1. OH-terminated amorphous SiO$_2$ (4.1 OH nm⁻²), bis(1-dimethylamino-2-propoxo)nickel adsorbed on a full inhibitor layer of (dimethylamino)trimethylsilane (bound by SiMe3(NMe2) + H* → SiC3H9* + C2H7N; 2.8 per nm²), less one molecule per cell,, 1.45 nm² supercell, gas pressure 10 Pa: transition-state theory on rev-vdW-DF2//r2SCAN+rVV10 (remark: not checked against measurements; one patch of a glass that a learned potential made; the slab has a lower form; with estimated vibrations) log10 of the equilibrium fractional coverage by the intact molecule, ignoring reactions (250 °C) -8.3
2. amorphous HfO$_2$ with no terminating surface groups, tricarbonyl(trimethylenemethane)ruthenium adsorbed on a full inhibitor layer of aniline (bound by aniline → C6H6N* + H*; 1.7 per nm²), 1.19 nm² supercell, gas pressure 10 Pa: transition-state theory on rev-vdW-DF2//r2SCAN+rVV10 (remark: not checked against measurements; one patch of a glass that a learned potential made; with estimated vibrations) log10 of the equilibrium fractional coverage by the intact molecule, ignoring reactions (250 °C) -8.3
3. clean TiN(100), Mo(CO)6 adsorbed on a full inhibitor layer of 2,2,6,6-tetramethyl-3,5-heptanedione (enol) (bound by Hthd → C11H19O2* + ½ H2; 1.7 per nm²), less one molecule per cell,, 1.78 nm² supercell, gas pressure 10 Pa: transition-state theory on optB88-vdW//r2SCAN+rVV10 (remark: not checked against measurements; its electronic state is in doubt; with estimated vibrations) log10 of the equilibrium fractional coverage by the intact molecule, ignoring reactions (250 °C) -0.8
4. bare Cu(111), HfCl4 adsorbed on a full inhibitor layer of CF3C2H4SH (bound by CF3C2H4SH → C3H4SF3* + ½ H2; 6.1 per nm²), 1.48 nm² cell, gas at 10 Pa: transition-state theory on rev-vdW-DF2//r2SCAN+rVV10 (remark: not checked against measurements; with estimated vibrations) log10 of the equilibrium fractional coverage by the intact molecule, ignoring reactions (250 °C) -10.6
5. clean W(110), HfCl4 adsorbed on a full inhibitor layer of 1-octanethiol (bound by OctSH → C8H17S* + ½ H2; 6.1 per nm²), less one molecule per cell,, 1.48 nm² supercell, gas pressure 10 Pa: transition-state theory on rev-vdW-DF2//r2SCAN+rVV10 (remark: not checked against measurements; with estimated vibrations) log10 of the equilibrium fractional coverage by the intact molecule, ignoring reactions (250 °C) -11.3